Computed values

## MgPtAgGa in F-43m, (1 1 0)-oriented surface, 6.7 Å slab
DFT-HSE06 results
remark: doubtful
DOS near EF (about ±0.2 eV): 0.288 states/eV per atom

## ordered Hf0.75Zr0.25O2 in Pm, P replacing O (site 2 of 8), 1-in-16 replacement
GW (G0W0@r2SCAN) results
calculated gap between the highest occupied and lowest unoccupied levels: 1.492 eV

## La2NiSn4 in Amm2
WC results
remark: doubtful: it includes the strain energy of another functional's geometry
formation enthalpy: -0.67 eV/atom

## Ti4Cu2O in Fd-3m, B replacing O, 1-in-4 replacement
MACE-MPA-0 (machine-learned potential) results
energy of substitution: 4.68 eV

## FeNbF6 in Fm-3m, neutral Fe antisite on the Nb site, 32-atom cell, μi = μi(pure element)
r2SCAN+rVV10 results
remark: doubtful: the run may have ended in a false, metastable or unconverged electronic or spin state
defect formation enthalpy ΔHf: 1.79 eV

## Ni8InAu3Zn4 in Immm
DFT-PBEsol results
DOS near EF (about ±0.4 eV): 0.657 states/eV per atom

## SrCu2B2O6 in I4/mcm
DFT-r2SCAN results
remark: not the ground state
maximum spin magnetic moment on a single atom: 0.671 Bohr magnetons

## PtSn2 in P21/c, (0 1 0)-oriented surface, 13.1 Å slab
DFT-HSE06 results
DOS near EF (about ±0.2 eV): 0.323 states/eV per atom

## ordered GaSe0.75S0.25 in Pmc21, neutral vacancy on the Ga sublattice (site 3 of 4), 32 atoms/cell
r2SCAN+D3(BJ) results
remark: doubtful: the cells may be in different spin or electronic states, so their differences needn't come from the stated change
calculated maximum gap around the Fermi energy: 1.417 eV

## Sc3PdNi2 in P4/mmm, (1 1 0)-oriented surface, 9.0 Å slab
DFT-r2SCAN results
DOS near EF (about ±0.2 eV): 0.613 states/eV per atom

## Ti4VPd3 in P4/mmm
DFT-PBEsol results
DOS near EF (about ±0.4 eV): 1.130 states/eV per atom

## Y4TaN5 in I4, (1 1 0)-oriented surface, 5.3 Å slab
DFT-HSE06 results
workfunction: 2.44 eV